{"formula": "monoclinic HfO2", "sg": "P21/c", "case": "Ca on Hf's site next to Sn on Hf's site, charge -1, spin 1/2, about C1 symmetry, nucleus: Hf with 7 O at 2.04 to 2.21 Å, 3.14 Å from the atom with the most spin", "xc": "HSE06", "remark": "this charge is never the stable one; the isotropic part lacks core polarization", "principal ¹⁷⁷Hf hyperfine value (smallest in size) [MHz]": -8.16, "principal ¹⁷⁷Hf hyperfine value (middle in size) [MHz]": -8.54, "principal ¹⁷⁷Hf hyperfine value (largest in size) [MHz]": -9.64}